formula; space group; functional; remark; result
Sn5PbC4Ge2; P1; rev-vdW-DF2; doubtful: it includes the strain energy of another functional's geometry; Pb3C2Ge–Sn3C2Ge mixing energy (Imm2 endmembers as reference) 4.079 meV per atom
RhAuCuZn; Pmmm; rMS-RPBEl; -; ΔHf -0.2 eV atom⁻¹